Calculated properties

PBE0 run on zinc blende CdTe (space group #216), -1% biaxial strain in the (001) plane finished: calculated band gap = 2.06 eV [measured: unstrained CdTe (cubic, F-43m): band gap 1.45 eV]
SevenNet-l3i5 (machine-learned potential) run on Zr2TiSiO8 (space group #65) (remark: without LO-TO splitting) finished: top optical phonon = 769 cm⁻¹